Simulation summary

At the DFT (PBEsol) level, SiC3 (space group P-4m2) shows a ρ$_{calc}$ of 3.349 g cm⁻³, a nearest-neighbor distance averaged over all atoms of 1.686 Å, an average bond length from Si to its 4 closest atoms of 1.829 Å and an average bond length from C to its 4 closest atoms of 1.702 Å.

According to DFT (PBEsol), Ca4SeO3 (space group Pm-3m) has a ρ$_{calc}$ of 3.480 g cm⁻³, a nearest-neighbor distance averaged over all atoms of 2.578 Å, a lattice parameter a of 5.156 Å, an average bond length from Se to its 6 closest atoms of 2.578 Å and an average bond length from O to its 6 closest atoms of 2.578 Å.